Simulation summary

Within GGA-PBEsol, Co2BaC2 (I4/mmm) is found to have a min. optical phonon freq. at Γ (imag. as negative) of 91.73 cm-1.
Within r²SCAN+D3(BJ), MoWTi2S2Se6 (Pmm2) is found to have a min. optical phonon freq. at Γ (imag. as negative) of 22.34 cm-1.
AlNbO4 (Cmmm) was studied in r²SCAN, where its min. optical phonon freq. at Γ (imag. as negative) equals -62.05 cm-1.
GeS2 (I-42d) (+3% isotropic strain within the (001) plane) was studied in LDA (remark: doubtful: it relaxed to a cell whose proportions differ from the given one's by over 8%), where its min. optical phonon freq. at Γ (imag. as negative) equals 91.17 cm-1.
Within MACE-MPA-0 (machine-learned potential), Na2GeTeO6 (R-3) is found to have a min. optical phonon freq. at Γ (imag. as negative) of 23.29 cm-1.
Within SevenNet-l3i5 (machine-learned potential), wolframite-type NbGaO4 is found to have a min. optical phonon freq. at Γ (imag. as negative) of 122.5 cm-1.
Within r²SCAN+D3(BJ), Al2Mg2S3Te2 (P-3m1) (at 3 GPa) is found to have a min. optical phonon freq. at Γ (imag. as negative) of 38.41 cm-1.
ordered Hf0.5Zr1.5Ga (Fmm2) was studied in GGA-PBEsol, where its min. optical phonon freq. at Γ (imag. as negative) equals 81.73 cm-1, its λ_ep equals 0.479 and its electron mean free path (EMFP) at 300 K equals 3.647 nm.